Simulation summary

HfNiCuAl [P-3m1, no. 164] by optB86b-vdW => density of states within about 0.4 eV of the Fermi level 0.492 states/eV per atom
OsRuN4 [P2/m, no. 10], 1 + 1 superlattice by MS-B86bl => density of states within about 0.4 eV of the Fermi level 0.390 states/eV per atom
Ni2Cu [P-3m1, no. 164] by PBEsol => density of states within about 0.4 eV of the Fermi level 1.296 states/eV per atom, spin polarisation near the Fermi level -45.13 %, largest spin moment on one atom 0.447 μB
TaWAs2 [Pmc21, no. 26], 1 + 1 superlattice by PBEsol => density of states within about 0.4 eV of the Fermi level 0.430 states/eV per atom
InGaBiAs [P-4m2, no. 115], 2 + 2 superlattice by r²SCAN => density of states within about 0.4 eV of the Fermi level 0.088 states/eV per atom
C11b MoGe2 by r²SCAN => density of states within about 0.4 eV of the Fermi level 0.202 states/eV per atom
ZrSnS2Te2 [Cm, no. 8] by HSE06+D3(BJ) => density of states within about 0.4 eV of the Fermi level 0.219 states/eV per atom
LaSc3P4 [Cmmm, no. 65] by HSE06 => density of states within about 0.4 eV of the Fermi level 0.076 states/eV per atom
B19 WIr [Pmma] by LDA => density of states within about 0.4 eV of the Fermi level 0.640 states/eV per atom
W2Co5Ir5 [Pmmm, no. 47], 1 + 1 superlattice by r²SCAN => density of states within about 0.4 eV of the Fermi level 0.903 states/eV per atom, spin polarisation near the Fermi level -14.62 %, largest spin moment on one atom 1.369 μB
ZrSnS2Se2 [Cm, no. 8] by vdW-DF2 => density of states within about 0.4 eV of the Fermi level 0.243 states/eV per atom
HfMn2AsP [P4/mmm], 1 + 1 superlattice by LDA => density of states within about 0.4 eV of the Fermi level 0.803 states/eV per atom
CaPd2GeSi [I4mm, no. 107] by LDA => density of states within about 0.4 eV of the Fermi level 0.527 states/eV per atom
Mn2CoNi [Cmmm, no. 65] by r²SCAN-L => density of states within about 0.4 eV of the Fermi level 1.216 states/eV per atom, spin polarisation near the Fermi level 35.04 %, largest spin moment on one atom 1.431 μB
Ag5Pd5Sn2 [Pmmm, no. 47], 1 + 1 superlattice by r²SCAN => density of states within about 0.4 eV of the Fermi level 0.305 states/eV per atom
HfZrIr3Ni3 [Pmm2], 1 + 1 superlattice by BLYP => density of states within about 0.4 eV of the Fermi level 0.811 states/eV per atom
ordered Co2FeAl0.5Ga0.5 [P4/mmm, no. 123], 1 + 1 superlattice by r²SCAN => density of states within about 0.4 eV of the Fermi level 0.431 states/eV per atom, spin polarisation near the Fermi level -12.80 %, shear modulus (Hill average) 112.4 GPa, Young's modulus (Hill average) 284.2 GPa, largest spin moment on one atom 2.968 μB, orbital moment of the most magnetic element 0.038 μB
VIr2Si3 [R3m, no. 160] by vdW-DF-cx => density of states within about 0.4 eV of the Fermi level 0.405 states/eV per atom
ordered Hf0.5Zr0.5TiGe [P4mm, no. 99], 1 + 1 superlattice by LDA (VWN) => density of states within about 0.4 eV of the Fermi level 0.818 states/eV per atom
Ru4SiGe [Pmc21], 1 + 1 superlattice by PBEsol => density of states within about 0.4 eV of the Fermi level 0.836 states/eV per atom, shear modulus (Hill average) 107.0 GPa, Young's modulus (Hill average) 283.9 GPa, highest zone-centre vibration of the computed cell 375.5 cm⁻¹, Poisson's ratio (Hill average) 0.327, longitudinal speed of sound in a polycrystal 6.271 km/s
Zr2TaSb [P4/mmm, no. 123] by OFR2 => density of states within about 0.4 eV of the Fermi level 0.642 states/eV per atom
NbC [P-6m2] by AM05 => density of states within about 0.4 eV of the Fermi level 0.763 states/eV per atom
ordered Ta0.5Nb0.5Pd3 [Pmm2, no. 25], 1 + 1 superlattice by r²SCAN => density of states within about 0.4 eV of the Fermi level 0.524 states/eV per atom
BaAuSi [P-6m2, no. 187] by MS-PBEl => density of states within about 0.4 eV of the Fermi level 0.652 states/eV per atom
Mg2PdCu3 [R-3m, no. 166] by vdW-DF2 => density of states within about 0.4 eV of the Fermi level 0.320 states/eV per atom
YSiGe [I-4m2, no. 119], 1 + 1 superlattice by HSE06 => density of states within about 0.4 eV of the Fermi level 0.306 states/eV per atom
Pd3CuAgSb [Pmma, no. 51], 2 + 2 superlattice by r²SCAN => density of states within about 0.4 eV of the Fermi level 0.397 states/eV per atom
Mn2FeIr2CoAl2 [P-4m2, no. 115] by LDA (VWN) => density of states within about 0.4 eV of the Fermi level 0.738 states/eV per atom, spin polarisation near the Fermi level 74.24 %, largest spin moment on one atom 2.880 μB
HfSeTe [P-3m1, no. 164] by BEEF-vdW => density of states within about 0.4 eV of the Fermi level 0.214 states/eV per atom
ordered Mo0.5W0.5PtPd [Pmm2, no. 25], 1 + 1 superlattice by PBEsol => density of states within about 0.4 eV of the Fermi level 0.573 states/eV per atom
LaFe2Sn2 [I4/mmm, no. 139] by BEEF-vdW => density of states within about 0.4 eV of the Fermi level 0.884 states/eV per atom, spin polarisation near the Fermi level -41.08 %, largest spin moment on one atom 2.651 μB
NbMoS4 [R-3m], 2 + 2 superlattice by GFN1-xTB (tight binding) (remark: doubtful: it relaxed to a cell whose proportions differ from the given one's by over 8%) => density of states within about 0.4 eV of the Fermi level 0.766 states/eV per atom